Calculated properties

α-aluminum(III) oxide (space group R-3c, No. 167), Rh replacing Al, charge +1, spin 1/2, about C1 symmetry, nucleus: Rh with 6 O at 1.94 to 1.98 Å, part of the defect and with the most spin / PBEsol on HSE06 geometries (remark: transition-metal guests' couplings missed their lab check; the orbital term is left out, and may be large) / isotropic ¹⁰³Rh hyperfine coupling a 24.6 MHz / anisotropic ¹⁰³Rh hyperfine constant b (A∥ = a + 2b) -21.0 MHz
baddeleyite-type hafnium(IV) oxide, Rh replacing Hf, charge +2, spin 3/2, about C1 symmetry, nucleus: Rh with 6 O at 1.85 to 2.13 Å, part of the defect and with the most spin / r2SCAN on HSE06 geometries (remark: transition-metal guests' couplings missed their lab check; a lower, rearranged state exists; the orbital term is left out, and may be large) / isotropic ¹⁰³Rh hyperfine coupling a 24.2 MHz / anisotropic ¹⁰³Rh hyperfine constant b (A∥ = a + 2b) -5.61 MHz
4H-carborundum (space group P63mc, No. 186), Rh replacing Si, 4H polytype, charge -2, spin 3/2, on the hexagonal site of Si, about C3v symmetry, nucleus: Rh with 4 C at 2.07 to 2.09 Å, part of the defect and with the most spin / DD-PBE0 on HSE06 geometries (remark: transition-metal guests' couplings missed their lab check; the orbital term is left out, and may be large) / isotropic ¹⁰³Rh hyperfine coupling a 18.0 MHz / anisotropic ¹⁰³Rh hyperfine constant b (A∥ = a + 2b) 0.45 MHz
ordered Hf0.5Zr0.5O2 (space group Pc, No. 7), Rh replacing Hf, polar orthorhombic phase, Hf and Zr in alternate (001) planes, charge 0, spin 1/2, about C1 symmetry, nucleus: Rh with 6 O at 1.94 to 2.09 Å, part of the defect and with the most spin / DFT-HSE06 (remark: transition-metal guests' couplings missed their lab check; the orbital term is left out, and may be large) / isotropic ¹⁰³Rh hyperfine coupling a 42.4 MHz / anisotropic ¹⁰³Rh hyperfine constant b (A∥ = a + 2b) 23.6 MHz